{"formula": "orthorhombic Pd13Ag3", "sg": "Amm2", "case": "V_{Pd}^{0} (site 4 of 7), calculated in a cell of 32 atoms", "xc": "r2SCAN+SOC", "density of states within about 0.4 eV of the Fermi energy [states/eV per atom]": 1.256}
{"formula": "tetragonal Fe2ZnAl", "sg": "P4/mmm", "xc": "DFT (PBEsol)", "density of states within about 0.4 eV of the Fermi energy [states/eV per atom]": 0.741, "spin polarization around the Fermi energy [%]": -56.12, "maximum site-projected spin moment [μ_B]": 2.081}
{"formula": "rhombohedral La2SbSe", "sg": "R-3m", "xc": "HSE06 hybrid DFT", "remark": "doubtful: it includes the strain energy of another functional's geometry", "heat of formation [eV per atom]": -1.87}
{"formula": "rhombohedral Sb", "case": "Ta_{Sb}, substituted fraction x = 1/54", "xc": "optB86b-vdW", "density of states within about 0.4 eV of the Fermi energy [states/eV per atom]": 0.294}